DFT results

## underdense amorphous InGaZnO4 of density 5.53 g/cm³, O atom (neighbours Ga at 1.82 Å (which has 4 O), Ga at 1.84 Å (4 O), Zn at 1.97 Å (3 O); 2.66 Å from the defect) at an O vacancy (charge 0; the missing O was bonded to 2 Ga and 2 Zn; nearest metals Ga at 1.2 Å, Zn at 1.8 Å, Zn at 1.9 Å, Ga at 2.6 Å and Ga at 2.9 Å)
r2SCAN results
remark: such values missed their lab check; a learned potential made the glass
NQCC C_Q for ¹⁷O: 4.60 MHz
EFG asymmetry parameter η: 0.55